Q: What does PET-OMat-S (machine-learned potential) give for CoFeBaAs$_{2}$ in I-4m2 ((001)-plane biaxial strain: -2%)?
A: The mean atomic volume is 20 A^3/atom.